Calculated properties

When a neutral missing yttrium atom (site 1 of 2) in Ga4Au7Y3 (P-1, no. 2) (28-atom simulation cell, with respect to the elemental phases) is calculated with r²SCAN+SOC (remark: doubtful: it includes the strain energy of another functional's geometry), the defect formation enthalpy ΔHf is 3.03 eV. We ran PET-MAD-S 1.6 (machine-learned potential) on a neutral missing zirconium atom (13-fold site) in Zr3Te2 (I4/mmm, no. 139) (25-atom simulation cell, Zr-rich chemical potentials) (remark: doubtful: it includes the strain energy of another functional's geometry) and found that its defect formation enthalpy ΔHf is 2.31 eV.